Computed values

triclinic PbLiP₃O₉ [#2] was studied in r2SCANh, where its static dielectric constant equals 10.6. Within DFT (r2SCAN), rhombohedral zinc scandium gallium oxide ZnScGaO₄ [#160] is found to have a static dielectric constant of 14.5. Within r2SCANh, orthorhombic lead platinum oxide Pb₂PtO₄ [#55] is found to have a static dielectric constant of 12.3. Within r2SCAN, with HSE06's ε∞, orthorhombic scandium molybdenum oxide ScMoO₄ [#60] is found to have a static dielectric constant of 35.7. Within r2SCANh, trigonal lutetium silver telluride LuAgTe₂ [#156] is found to have a static dielectric constant of 14.4. monoclinic barium tellurite [#11] was studied in hybrid DFT (HSE06), where its static dielectric constant equals 15.9. Experiment gives BaTeO3 (phase not stated) a static permittivity of 10 (ceramic, microwave frequency). ScAsO4 [I41/a] was studied in DFT (r2SCAN), where its static dielectric constant equals 14.9. Within r2SCAN+rVV10, with HSE06's ε∞, monoclinic potassium gadolinium iodide K₃GdI₆ [#5] is found to have a static dielectric constant of 4.9. Within HSEsol, CuPt-ordered AlGaAs₂ [#160] is found to have a static dielectric constant of 11.3. hexagonal zinc molybdenum nitride ZnMoN₂ [#186] was studied in r2SCANh, where its static dielectric constant equals 18.8. orthorhombic Mg₄Te₃S [#25] was studied in r2SCAN+rVV10, where its static dielectric constant equals 7.2. wurtzite-stannite copper cadmium germanium sulfide was studied in DFT (r2SCAN), where its static dielectric constant equals 10.3.